| Crystal | Case | Functional | Remark | Areal density of contacts from the film's O to the electrode's Ir [per nm²] | Shortest length of contacts from the film's O to the electrode's Ir [Å] | Mean length of contacts from the film's O to the electrode's Ir [Å] | Areal density of contacts from the film's Ba to the electrode's O [per nm²] | Shortest length of contacts from the film's Ba to the electrode's O [Å] | Mean length of contacts from the film's Ba to the electrode's O [Å] |
|---|---|---|---|---|---|---|---|---|---|
| short-circuited SrIrO₃/BaTiO₃/SrIrO₃ (001) capacitor with a tetragonal P4mm film and IrO₂-terminated electrodes | 17 cation planes thick, ending in BaO, cubic perovskite SrIrO3 strained to fit the film, abrupt single-domain model, at the interface that the polarization points toward | r²SCAN+rVV10 | not checked against measurements | 6.4 | 2.02 | 2.02 | 25.4 | 2.90 | 2.90 |